PBEsol on HSE06 geometries predicts that a Ge atom occupying a N lattice site in wurtzite GaN (space group P6₃mc) (charge +1, spin 1, about C3v symmetry, nucleus: Ga with 3 N at 1.94 Å and 1 Ge at 2.26 Å, 2.26 Å from the atom with the most spin) (remark: the isotropic part lacks core polarization) has an isotropic ⁶⁹Ga hyperfine coupling a of -45.5 MHz and an axial ⁶⁹Ga hyperfine coupling b (A∥ = a + 2b) of -1.33 MHz.
r2SCAN on HSE06 geometries predicts that a Li atom occupying a Zn lattice site in GaInO₄Zn (space group P2/m) (Ga and Zn ordered in rows, charge +1, spin 1, about C1 symmetry, nucleus: Ga with 5 O at 1.87 to 2.13 Å, 1.91 Å from the atom with the most spin) (remark: the isotropic part lacks core polarization; in a test radical the isotropic part was over 25% off the all-electron value) has an isotropic ⁶⁹Ga hyperfine coupling a of -39.7 MHz and an axial ⁶⁹Ga hyperfine coupling b (A∥ = a + 2b) of -0.67 MHz.
DD-PBE0 on HSE06 geometries gives a missing Ga atom in monoclinic Ga₂O₃ (charge +2, spin 3/2, on the Ga site with 4 O at a mean 1.84 Å, about C1 symmetry, nucleus: Ga with 4 O at 1.83 to 1.87 Å, 6.17 Å from the atom with the most spin, mean of 2 alike) (remark: a lower, rearranged state exists; the state is in doubt; the ground state is unsure; the isotropic part lacks core polarization) an isotropic ⁶⁹Ga hyperfine coupling a of -15.9 MHz and an axial ⁶⁹Ga hyperfine coupling b (A∥ = a + 2b) of 0.34 MHz.